Computed values

We ran HSE06 ΔSCF on r2SCAN+rVV10 geometries on a C atom (in C9H17N2Zr; bonded to 3 H and N; one of 4 alike) of the adsorbed product of the step O-H* + ZrCp(NMe2)3 → O-Zr(C5H5)(NMe2)2* + HNMe2 on Ge(100)-(2×1):H,OH with one of each on every dimer and all OH along the same edge of the row (0.78 nm⁻² coverage) (remark: its lab check passed, but had no case like this; the product may have lower forms) and found that its C 1s core-level binding energy (CLBE, from the surface's pre-adsorption vacuum level, aligned to one measured peak) is 289.92 eV.
We ran r2SCAN ΔSCF on r2SCAN+rVV10 geometries on a C atom (in C12H30HfN3; bonded to 3 H and C; one of 6 alike) of reacted Hf(NEt2)4 (split into C12H30HfN3 (on O) and C4H10N (on Mo)) on half-monolayer (2×1) phase of O in triply coordinated sites on Mo(110) (0.55 nm⁻² coverage) (remark: its lab check passed, but had no case like this; other products may be lower) and found that its C 1s binding energy (referenced to the Fermi level, calibrated to one measured line) is 284.52 eV.